{"compound": "titanium cluster containing 4 atoms, supported on aluminum(111)", "system": "lowest-energy 3D or upright configuration", "method": "r2SCAN+rVV10", "shortest Ti-Ti bond length in the cluster [Å]": 2.57, "minimum distance to surface Al atoms [Å]": 2.65, "cluster net spin magnetic moment from Hirshfeld analysis [μB]": 2.6, "adhesion energy relative to the free cluster frozen in its supported geometry (positive = bound) [eV]": 7.63}